First-principles data

Within DFT (PBE), phosphorus trioxide (P₂O₃) in I2₁3, #199 is found to have a net spin moment of 0.00 Bohr magnetons per atom.
Zr₅Be₂C₅ in R-3m, #166 was studied in DFT (r2SCAN), where its net spin moment equals 0.00 Bohr magnetons per atom.
NaTl2Bi in P4/mmm was studied in DFT (r2SCAN), where its net spin moment equals 0.00 Bohr magnetons per atom.
Within r2SCAN+U, Tl₃Mn₂As₂F₁₃ in C2/m, #12 is found to have a net spin moment of 0.00 Bohr magnetons per atom.
MgFeS2 in R-3m was studied in DFT (r2SCAN), where its net spin moment equals 0.00 Bohr magnetons per atom.
Mn₃Rh₂Ir₂ in I4/mmm, #139 was studied in DFT (PBE), where its net spin moment equals 0.00 Bohr magnetons per atom.
YU₂S₂ in P-3m1, #164 was studied in DFT (r2SCAN), where its net spin moment equals 0.00 Bohr magnetons per atom.
Ga₂I₃ in P2₁/c, #14 was studied in r2SCAN+rVV10, where its net spin moment equals 0.00 Bohr magnetons per atom.
Within DFT (PBE), Rb2WO4 in Fddd is found to have a net spin moment of 0.00 Bohr magnetons per atom.
Ag₂ZnMnO₄ in P2/m, #10 was studied in DFT (r2SCAN), where its net spin moment equals 0.00 Bohr magnetons per atom.
BaGa₂As₂ in I4/mmm, #139 was studied in DFT (r2SCAN), where its net spin moment equals 0.00 Bohr magnetons per atom.
Within DFT (PBE), W₃Mo₂Re₂C₇ in C2, #5 is found to have a net spin moment of 0.00 Bohr magnetons per atom.
Within DFT (r2SCAN), KCu₄Se₄ in Cmmm, #65 is found to have a net spin moment of 0.00 Bohr magnetons per atom.
Within DFT (r2SCAN), Gd₂MoRu₃ in P6₃/mmc, #194 is found to have a net spin moment of 2.31 Bohr magnetons per atom.
Rb₂HgBr₄ in P2₁, #4 was studied in r2SCAN+rVV10, where its net spin moment equals 0.00 Bohr magnetons per atom.
Within DFT (r2SCAN), NiSbP in Cc is found to have a net spin moment of 0.00 Bohr magnetons per atom.